DFT results

c-Si, Zn–Zn defect pair (Zn_Si–Zn_Si), charge 0, spin 1, about D3d symmetry, nucleus: Si with 4 Si at 2.35 to 2.36 Å, 3.8 Å from the atom with the most spin, mean of 12 alike by DD-PBE0 on HSE06 geometries (remark: the ground state is unsure; probably depends on the cell's size; the isotropic part lacks core polarization) -> ²⁹Si isotropic hyperfine coupling constant -1.84 MHz, anisotropic HF interaction constant b for ²⁹Si (defined by A∥ = a + 2b) -1.36 MHz
α-Al2O3, P on the Al site (P_Al), total spin moment of 0 μB in the 0 charge state and 1 μB in the -1 charge state by DFT (r2SCAN) (remark: this method missed its lab check) -> acceptor ionization energy (0/-) 5.19 eV, E_CBM - E(0/-) 1.96 eV